Simulation summary

When a free-standing (001) film of 6 cation layers cut from polar orthorhombic (Pca21) Hf0.5Zr0.5O2 (polar axis c, Hf and Zr in alternate planes, 1×2 cell, with 2 × (OH⁻ added on the positive face and H⁺ added on the negative face), doped with 1 Ce for Hf per 53 Å² cell, dopants in the outermost cation layer at the polarization's positive face) is calculated with r2SCAN+rVV10 (remark: this method missed its lab check), the ΔE_seg(Ce) relative to the middle of the film, < 0 if favorable is -0.808 eV per Ce.